{"compound": "Ir", "space_group": "Fm-3m, #225", "system": "substitutional Sb (Ir site) at the 1/2⟨110⟩ dislocation of edge character, Burgers vector 1/2⟨110⟩, line along ⟨112⟩, glide plane (111), one defect per 9.4 Å of line", "method": "DFT (PBEsol)", "nearest-neighbor distance of Sb in the bulk [Å]": 2.74, "net charge on the antimony atom from Löwdin population analysis, in the bulk [e]": 0.17}